With r2SCAN, we obtain for Sc₂PdZn intermetallic (P4/mmm) a Sc–Pd nearest-neighbor distance of 2.87 Å and a Sc–Zn nearest-neighbor distance of 2.87 Å. With r2SCAN, we obtain for Sr₅PdAg₂ intermetallic (Pbam) a Sr–Pd nearest-neighbor distance of 3.03 Å and a Sr–Ag nearest-neighbor distance of 3.34 Å. With r2SCAN, we obtain for Ca₂Zn₃Ga intermetallic (Cm) a Zn–Ga nearest-neighbor distance of 2.58 Å, a closest Zn–Zn contact distance of 2.59 Å and a Ca–Zn nearest-neighbor distance of 3.06 Å. Calculations on Cu7Au3Al4 (C2/m) with r2SCAN yield a closest Cu–Cu contact distance of 2.44 Å, a Cu–Al nearest-neighbor distance of 2.47 Å, a Cu–Au nearest-neighbor distance of 2.61 Å and an Au–Al nearest-neighbor distance of 2.69 Å. With r2SCAN, we obtain for ErYCu₂O₂S₂ (P4mm) an Er–O nearest-neighbor distance of 2.19 Å, an Y–O nearest-neighbor distance of 2.22 Å and a Cu–S nearest-neighbor distance of 2.39 Å. Calculations on Sr3Pt3Si (C2/m) with r2SCAN yield a Pt–Si nearest-neighbor distance of 2.38 Å, a closest Pt–Pt contact distance of 2.76 Å and a Sr–Pt nearest-neighbor distance of 3.06 Å. Calculations on NaNi2(SeO4)2(OH)·H2O (Cm) with r2SCAN+U yield a H–O nearest-neighbor distance of 0.97 Å, a Se–O nearest-neighbor distance of 1.62 Å, a Ni–O nearest-neighbor distance of 1.99 Å and a Na–O nearest-neighbor distance of 2.40 Å. With r2SCAN, we obtain for ScAgAu intermetallic (I4mm) a Sc–Au nearest-neighbor distance of 2.86 Å and a Sc–Ag nearest-neighbor distance of 2.89 Å. With r2SCAN, we obtain for Y₄Au₃In intermetallic (P4/mmm) an Y–Au nearest-neighbor distance of 3.11 Å and an Y–In nearest-neighbor distance of 3.19 Å. Calculations on the barium platinum chloride BaPtCl₆ (C2/c) with r2SCAN+rVV10 yield a Pt–Cl nearest-neighbor distance of 2.33 Å and a Ba–Cl nearest-neighbor distance of 3.15 Å. With r2SCAN+rVV10, we obtain for the barium phosphide BaP (Pbca) a closest P–P contact distance of 2.23 Å and a Ba–P nearest-neighbor distance of 3.24 Å. With r2SCAN, we obtain for green phase BaTm₂CuO₅ a Cu–O nearest-neighbor distance of 1.97 Å, a Tm–O nearest-neighbor distance of 2.23 Å and a Ba–O nearest-neighbor distance of 2.61 Å. Calculations on PbN₂Br₂ (C2/m) with r2SCAN+rVV10 yield a closest N–N contact distance of 1.09 Å and a Pb–Br nearest-neighbor distance of 3.04 Å. Calculations on Rb₂USb₃O₁₂ (R3̄m) with r2SCAN yield a Sb–O nearest-neighbor distance of 1.96 Å, a U–O nearest-neighbor distance of 2.06 Å and a Rb–O nearest-neighbor distance of 3.05 Å. With r2SCAN, we obtain for Zr4AlSn (I422) an Al–Sn nearest-neighbor distance of 2.77 Å and a closest Zr–Zr contact distance of 2.94 Å. With r2SCAN, we obtain for V₂MoCr intermetallic (Imm2) a V–Cr nearest-neighbor distance of 2.56 Å and a V–Mo nearest-neighbor distance of 2.56 Å. Calculations on PdPt6Al (P4/mmm) with r2SCAN yield a Pt–Al nearest-neighbor distance of 2.72 Å, a closest Pt–Pt contact distance of 2.72 Å and a Pd–Pt nearest-neighbor distance of 2.77 Å. Calculations on C17H13BrClNO (P-1) with r2SCAN+rVV10 yield a H–N nearest-neighbor distance of 1.02 Å, a H–O nearest-neighbor distance of 1.02 Å, a C–H nearest-neighbor distance of 1.08 Å, a C–O nearest-neighbor distance of 1.35 Å, a closest C–C contact distance of 1.36 Å and a C–Cl nearest-neighbor distance of 1.74 Å. With r2SCAN+rVV10, we obtain for the cesium lanthanum indium chloride Cs₂LaInCl₆ (P2₁/c) a La–Cl nearest-neighbor distance of 2.78 Å, an In–Cl nearest-neighbor distance of 3.07 Å and a Cs–Cl nearest-neighbor distance of 3.46 Å. Calculations on juangodoyite Na₂Cu(CO₃)₂ with r2SCAN yield a C–O nearest-neighbor distance of 1.26 Å, a Cu–O nearest-neighbor distance of 1.93 Å and a Na–O nearest-neighbor distance of 2.33 Å. With r2SCAN+U+rVV10, we obtain for Cr(NH₃)₂F₃ (C2/m) a N–H nearest-neighbor distance of 1.02 Å, a H–F nearest-neighbor distance of 1.87 Å and a Cr–F nearest-neighbor distance of 1.89 Å. Calculations on the sodium copper chloride NaCuCl₃ (P1̄) with r2SCAN+rVV10 yield a Cu–Cl nearest-neighbor distance of 2.26 Å and a Na–Cl nearest-neighbor distance of 2.68 Å. With r2SCAN+rVV10, we obtain for C₇H₈MnN₄O₃ (P1̄) an O–H nearest-neighbor distance of 0.98 Å, a N–H nearest-neighbor distance of 1.02 Å, a C–H nearest-neighbor distance of 1.08 Å, a closest N–N contact distance of 1.16 Å, a C–O nearest-neighbor distance of 1.26 Å and a closest C–C contact distance of 1.38 Å. Calculations on Sc2IrCuIn4 (Amm2) with r2SCAN yield a Cu–In nearest-neighbor distance of 2.67 Å, an Ir–In nearest-neighbor distance of 2.70 Å, a Sc–Cu nearest-neighbor distance of 2.90 Å and a Sc–Ir nearest-neighbor distance of 2.96 Å. With r2SCAN, we obtain for Hf₂TiPd intermetallic (P4/mmm) a Hf–Pd nearest-neighbor distance of 2.88 Å and a Hf–Ti nearest-neighbor distance of 2.92 Å. Calculations on MgZrIrPt intermetallic (F4̄3m) with r2SCAN yield a Mg–Ir nearest-neighbor distance of 2.80 Å, a Mg–Pt nearest-neighbor distance of 2.80 Å and a Zr–Ir nearest-neighbor distance of 2.80 Å. Calculations on Cu3Zn4Ga (Pmma) with r2SCAN yield a Cu–Zn nearest-neighbor distance of 2.59 Å, a closest Zn–Zn contact distance of 2.59 Å and a Cu–Ga nearest-neighbor distance of 2.61 Å. Calculations on Eu4Mg4Fe3H22 (P-43m) with r2SCAN yield a Fe–H nearest-neighbor distance of 1.58 Å, a Mg–H nearest-neighbor distance of 1.86 Å and a Eu–H nearest-neighbor distance of 2.42 Å. Calculations on YSc3Ni4 (R-3m) with r2SCAN yield a Sc–Ni nearest-neighbor distance of 2.58 Å and an Y–Ni nearest-neighbor distance of 2.86 Å. With r2SCAN+rVV10, we obtain for the sodium lithium lanthanum chloride Na₂LiLaCl₆ (R3) a Li–Cl nearest-neighbor distance of 2.56 Å, a Na–Cl nearest-neighbor distance of 2.70 Å and a La–Cl nearest-neighbor distance of 2.76 Å. With r2SCAN, we obtain for Ag3PbBr2F6 (C2/m) a Pb–F nearest-neighbor distance of 2.08 Å, an Ag–F nearest-neighbor distance of 2.41 Å and an Ag–Br nearest-neighbor distance of 2.58 Å. With r2SCAN, we obtain for LaCu₂Zn₂ intermetallic (I4/mmm) a Cu–Zn nearest-neighbor distance of 2.46 Å and a La–Cu nearest-neighbor distance of 3.19 Å.